Simulation summary

Formula	Space group	System	Functional	Elastic strain energy [meV per atom]	Uniaxial stress (+ tensile, − compressive) [GPa]
ordered W0.5Mo0.5O3	P4mm	+1.6% axial strain in the [100] direction	MACE-MPA-0 (machine-learned potential)	2.129	2.957